[DD-r2SCAN] Si, complex formed by a substitutional indium impurity and a substitutional aluminum impurity, in its lowest form at each charge: relaxation volume of the defect with charge 0 = 17.1 Å3, dE_f/dε for biaxial strain in the (001) plane, tension positive, q = 0 = -134 meV/%, strain sensitivity of the defect formation energy under [110] uniaxial tensile stress, signed minimum over orientations (q = 0) = -115 meV/%, strain derivative of the defect formation energy for uniaxial stress along [110] (tensile strain positive), charge state 0, maximum over defect orientations = -11 meV/%
[DD-r2SCAN] rutile GeO2 in P42/mnm, Ni on Ge's site, in its lowest form at each charge (remark: not checked against measurements): trace of the relaxation volume tensor for q = -1, E_F at the VBM = 2.4 Å3, defect relaxation volume in charge state -1 at E_F = E_CBM = -6.0 Å3
[HSE06] beta-Ga2O3 in C2/m, monoclinic, sodium dopant on a gallium site, in its lowest form at each charge (remark: not checked against measurements): relaxation volume of the defect with charge 0 = 8.8 Å3, dE_f/dε for biaxial strain in the (001) plane, tension positive, q = 0 = -124 meV/%, strain derivative of the defect formation energy under uniaxial tension along [100], charge state 0 = 29 meV/%
[DD-r2SCAN] 4H-SiC, magnesium dopant on a silicon site, in its lowest form at each charge (remark: not checked against measurements): relaxation volume of the defect with charge 0 = 7.5 Å3, dE_f/dε for biaxial strain in the (001) plane, tension positive, q = 0 = -153 meV/%, strain derivative of the defect formation energy under uniaxial tension along [100], charge state 0 = -61 meV/%
[r2SCAN] cobalt silicide (CoSi) in P213, cubic, manganese dopant on a silicon site: defect relaxation volume (216-site supercell) = 4.7 Å3, minimum interatomic distance between the defect atom and Co = 2.40 angstrom, Bader charge on the Mn point-defect atom = 0.68 e, on-site magnetic moment of the Mn point defect, component along the net moment of the supercell = 3.46 μB
[r2SCAN] α-Al2O3 in R-3c, rhombohedral, complex formed by an oxygen interstitial and a chlorine dopant on an oxygen site, in its lowest form at each charge (remark: not checked against measurements): trace of the relaxation volume tensor for q = -1, E_F at the VBM = 21.9 Å3, defect relaxation volume in charge state -1 at E_F = E_CBM = 13.9 Å3, ∂E^f/∂ε_biax, (001) plane, tensile ε > 0, q = -1, E_F = VBM = -679 meV/%, rate of change of the formation energy with uniaxial-stress tensile strain along [100], q = -1, Fermi energy at the valence band edge, lowest value over orientations = -245 meV/%, strain coefficient of the formation energy (tension positive) for uniaxial loading along [100] with free lateral relaxation, most positive over orientations, charge -1, Fermi level at E_V = -233 meV/%
[HSE06] ordered Hf0.5Zr0.5O2 in Pc, monoclinic, complex formed by a fluorine dopant on an oxygen site and a carbon dopant on an oxygen site, an ordered alloy, in its lowest form at each charge (remark: not checked against measurements): trace of the relaxation volume tensor for q = -1, E_F at the VBM = 7.0 Å3, defect relaxation volume in charge state -1 at E_F = E_CBM = 5.2 Å3, ∂E^f/∂ε_biax, (001) plane, tensile ε > 0, q = -1, E_F = VBM = -99 meV/%, formation energy change per unit tensile strain under [100] uniaxial stress, q = -1, E_F at the valence band maximum = 7 meV/%
[r2SCAN] TiAl3 in I4/mmm, interstitial O, another low site, O next to 3 Al and 1 Ti, 1.61 Å from the nearest ideal Al site (remark: rough, from a coarse k-mesh): relaxation volume = 10.0 Å3